Calculations on MoP(PF3)2* → MoP(PF3)* + PF3* on the Mo/N-terminated β-Mo2N(001) surface with optB88-vdW//rev-vdW-DF2 (remark: this method puts whole depositions too far uphill) yield a reaction energy E_rxn, non-interacting separate adsorbates of -0.03 eV.
Calculations on the B–N complex (B_C–N_C) in zinc-blende SiC (3C polytype, charge +1, spin 1/2, about Cs symmetry, nucleus: Si with 3 C at 1.89 Å and 1 B at 1.94 Å, 1.94 Å from the atom with the most spin) with DD-PBE0 on HSE06 geometries yield a Voronoi atomic spin population ρ of 0.002 electrons.
With hybrid DFT (HSE06), we obtain for the Al–vacancy complex (Al_Ga–V_O) in monoclinic Ga2O3 (CN(O site) = 3 Ga at 1.91 Å on average, CN(Ga site) = 6 O at 2.00 Å on average, total moment 0 μ_B in the +2 charge state and 1 μ_B in the +1 charge state, using the metastable structure of the +2 charge state) (remark: one charge is never the lowest (negative U); the pair isn't bound at some charges) a charge-state transition level (2+/1+) referenced to the VBM of 3.18 eV and a charge-state transition level (2+/1+) under the CBM of 1.02 eV.
With G0W0@ωB97X-D3(BJ)//ωB97X-D3(BJ), we obtain for gaseous PFBr (name: bromofluorophosphorus) (remark: not checked against measurements) a vertical ionization energy from occupied level 7 (counted from the HOMO, degenerate levels as one) of 15.9 eV, a vertical ionization energy from occupied level 8 (counted from the HOMO, degenerate levels as one) of 16.4 eV, a vertical ionization energy from occupied level 9 (counted from the HOMO, degenerate levels as one) of 16.4 eV, a vertical ionization energy from occupied level 10 (counted from the HOMO, degenerate levels as one) of 16.9 eV, a vertical ionization energy from occupied level 11 (counted from the HOMO, degenerate levels as one) of 17.0 eV and a vertical ionization energy from occupied level 12 (counted from the HOMO, degenerate levels as one) of 20.3 eV.
With PBEsol on r²SCAN+rVV10 geometries, we obtain for an unsupported 6-cation-layer (001) slab cleaved from ferroelectric o-Hf0.5Zr0.5O2 (Pca21) (polar axis c, Hf and Zr in alternate planes, 1×2 cell, with 2 × (OH⁻ added on the positive face and H⁺ added on the negative face), doped with 1 Y for Hf and 1 interstitial H per 53 Å² cell, dopants in the outermost cation layer at the polarization's positive face) (remark: not checked against measurements; includes a lasting rearrangement of the host; sensitive to the arrangement of H) an E_vac offset change vs. undoped film (P+ face minus P− face) of -0.52 eV.
Calculations on the reaction La-O + HCl → La-Cl + H-O of one molecule with one La-O bond in amorphous LaAlO3 network (representative site with a 2.7 Å La–O bond, target La bound to 7 O, leaving O bound to 2 Al and 2 La inclined at 77°, 92° and 134° to the bond, pristine site without the molecule) with r²SCAN+rVV10 (remark: a learned potential made the glass) yield a Bader atomic charge Q of the attacked lanthanum centre of 2.05 e and a net Bader charge on the departing O of -1.63 e.
With DFT (r2SCAN), we obtain for an O atom (bonded to 1 In, 1 Ga and 2 Zn; 2.73 Å from the defect) at an O vacancy (charge 0; the missing O was bonded to 2 In and 1 Zn; nearest metals In at 2.0 Å, Zn at 2.3 Å, In at 2.6 Å, Zn at 2.6 Å and In at 3.0 Å) in amorphous In-Ga-Zn oxide (In:Ga:Zn = 2:1:3) (remark: such values missed their lab check; a learned potential made the glass; it may ionize in a larger cell) a C_Q(¹⁷O) of -2.20 MHz and an EFG tensor asymmetry of 0.40.
With B3LYP-D4/C-PCM, we obtain for the aqueous cleavage of the Si-O bond of Si(OH)3-OSi(CH3)3 (a cluster model of a silylated oxide or low-k film) by water (3 further explicit waters, in pure water, associative path) (remark: this method missed its lab check) a Gibbs free energy rise ΔG (25 °C, between the two barrier-defining points of ωB97M-V) of 104.7 kJ/mol.
Calculations on a Ti substitutional (Ti_Hf) in Hf (P63/mmc) with DFT (r2SCAN) yield a local magnetic moment on Ti of 0 μ_B, a relaxation volume of -4.8 Å³ and a minimum Ti-Hf distance of 3.09 Å.
Calculations on scission of surface-bound CH3NCH into surface-bound CH3N and CH on the Si/Ti termination of Ti5Si3(0001) with rev-vdW-DF2 (remark: the program warned about an electronic state) yield a C-N bond length in the transition state (breaking bond) of 2.15 Å, a TS imaginary mode frequency with a frozen slab (absolute value) of 242 1/cm, a net QTAIM charge on the adsorbate in the transition state of -1.99 e and a zero-point vibrational energy correction to the forward reaction barrier of -0.10 eV.
Calculations on the reaction SiI3N(C(CH3)(NCH(CH3)2))(CH(CH3)2)* → iPr-amd* + SiI3* on Ni/Si-terminated NiSi(010) (axes b < a < c) (iPr-amd: N,N'-diisopropylacetamidinate) with optB88-vdW//rev-vdW-DF2 (remark: the same calculation in rev-vdW-DF2 missed its lab check; the surface itself rearranges; a lower path, on which other bonds change too, may exist; only an estimate, as no saddle converged; further bonds break past the saddle) yield a transition-state energy referenced to the vapor-phase reactant of -0.34 eV.
Calculations on an O atom (bonded to 1 In and 2 Ga at 1.81 to 2.12 Å) in In-Ga-O in the amorphous phase (In:Ga at. ratio 1:5) (defect-free quenched configuration #4) with r²SCAN with semicore states (remark: such values missed their lab check; a learned potential made the glass) yield a C_Q(¹⁷O) of 5.81 MHz.
Calculations on substitutional Cr on the Zr site (Cr_Zr) in monoclinic ZrO2 (P21/c) (charge 0, spin 1, about C1 symmetry, nucleus: Zr with 7 O at 2.06 to 2.28 Å, 3.27 Å from the atom with the most spin) with r²SCAN on HSE06 geometries (remark: hardly checked against measurements for such a metal; the isotropic part is numerically unsure by about 3 MHz; the isotropic part lacks core polarization; in a test radical the isotropic part was over 25% off the all-electron value) yield a ⁹¹Zr Fermi contact term A_iso of -4.89 MHz.
Calculations on Ca migration by the vacancy mechanism in MoP (P-6m2) (on Mo's site, paired with a vacancy of Mo) with PBEsol on r²SCAN geometries (remark: the same calculation in r2SCAN missed its lab check; a structure wasn't relaxed in its final electronic state) yield an E_a for diffusion at constant c_v of 3.86 eV.
With DFT (r2SCAN), we obtain for hafnium at the coincidence-lattice interface between the (110) face of Mo and the (0001) face of Ru (1.05 nm² of interface per solute atom, supercell with 15:16 surface cells, rotation angle 24.7°, in-plane strains in Ru of 3% and 0.9%) (remark: this method missed its lab check; an idealized interface, with no sites tried inside the Ru) a Rice-Wang change in cleavage work per impurity atom (negative when embrittling), impurity left on the Ru side of the cleaved interface of 0.12 eV and a change in the Griffith work of interfacial separation due to the solute (solute on the Ru fracture surface) of 0.02 J/m².
Calculations on a short-circuited LaNiO3/KNbO3/LaNiO3 (001) capacitor with a tetragonal P4mm film and LaO-terminated electrodes (17 cation planes thick, ending in NbO2, cubic perovskite LaNiO3 strained to fit the film, started as one domain, polarity named as it started) with LDA on r²SCAN+rVV10 geometries (remark: the same calculation in HSE06 missed its lab check; the film split into two opposed domains, so its polarization and field are only means; sensitive to the k-mesh; carriers spilled into the film in r2SCAN+rVV10, so barriers and fields reflect a pinned band edge, not the interface; rough, as the potential in the film isn't linear) yield an electron barrier Φ_e at the interface with negative bound polarization charge of -0.36 eV, an electron barrier height for polarization directed toward the interface of -0.41 eV, a hole barrier height for polarization directed away from the interface of 1.87 eV and a hole barrier height for polarization directed toward the interface of 1.92 eV.
With hybrid DFT (HSE06), we obtain for the Ga_Al centre near the interface of Al2O3-capped Al0.25Ga0.75N(0001) (interface 2 between Al0.25Ga0.75N (N face, (000-1)) and amorphous Al2O3, 0.9 Å into the Al2O3, mixed site with 1 N and 3 O neighbours) (remark: one site in one model; this method missed its lab check) an isotropic 14N hyperfine parameter at the most spin-polarized atom in charge state +1 of 28.8 MHz.
Calculations on the O–vacancy complex (O_As–V_Ga) in zinc-blende GaAs (F-43m) (charge state -2, C_3v symmetry) with HSE06 at r²SCAN's lattice (remark: the cell may be too small) yield a ⟨d(O–Ga)⟩ (defect O, 3 neighbors, 64-site cell, 1 k-point) of 2.010 Å.
Calculations on an O atom (bonded to 3 In; 2.54 Å from the defect) at an O vacancy holding two H (charge +2; as one H on metal and a hydroxyl; the missing O was bonded to 3 In and 1 Ga; nearest metals Ga at 2.0 Å, In at 2.1 Å, In at 2.2 Å, In at 2.4 Å and In at 3.6 Å) in In-Ga-O in the amorphous phase (In:Ga at. ratio 3:1) with DFT (r2SCAN) (remark: such values missed their lab check; a learned potential made the glass) yield a C_Q(¹⁷O) of 4.98 MHz and an EFG tensor asymmetry of 0.69.
Calculations on a random distribution of Al on the La sublattice of Al2La (Fd-3m) (5.9 defects per 100 lattice sites, i.e. 18% of the La sublattice) with LDA on PBEsol geometries yield a density of states at the Fermi level of 0.65 states/(eV atom).
With r²SCAN on HSE06 geometries, we obtain for N on O's site next to Si on Al's site in θ-Al2O3 (C2/m) (charge +1, spin 1/2, on the Al site with 4 O at a mean 1.77 Å and the O site with 3 Al at a mean 1.79 Å, about C1 symmetry, nucleus: O with 3 Al at 1.77 to 1.88 Å, 2.58 Å from the atom with the most spin) a ¹⁷O NQCC of 2.55 MHz and a Voronoi atomic spin population ρ of 0.074 electrons.
With TASK on r²SCAN geometries, we obtain for MgZnO2 (Pmc21) with Ce on 3.12% of the Mg sites (6.6×10²⁰ cm⁻³) (ordered alloy, periodic array of neutral dopants, at the undoped r2SCAN lattice, no spin-orbit coupling) (remark: not checked against measurements) a mean energy of the lowest majority-spin Ce f level in the conduction band (above the valence band edge) of 3.94 eV, a bottom of the lowest majority-spin Ce f level in the conduction band (above the valence band edge) of 3.94 eV, a top of the lowest majority-spin Ce f level in the conduction band (above the valence band edge) of 3.94 eV, a filling of the lowest majority-spin Ce f level in the conduction band of 100 % and a share on Ce of the lowest majority-spin Ce f level in the conduction band of 99 %.
Calculations on interstitial O near the interface of Al2O3 on As-terminated In0.5Ga0.5As(001) (3.1 Å into the In0.5Ga0.5As from interface 1, the upper As-terminated (001) face of In0.5Ga0.5As against Al2O3, bonded to 1 As + 1 Ga at charge 0, bonded to 1 Al + 1 Ga at charge -2) with HISS (remark: one site in one model; not converged with the cell's size; its depth differs with its charge; the same calculation in HSE06 missed its lab check) yield an effective electron correlation energy, U_eff, of the defect in charge state -1 of -0.16 eV.
Calculations on the transition state for the gas-phase protolysis reaction SiCl(CH3)3 + HI → SiClI(CH3)2 + CH4 (along the singlet reaction coordinate) with ωB97X-D3(BJ) yield a H···C separation in the nascent bond of 1.23 Å and a MBO of the forming H–C bond of 0.51.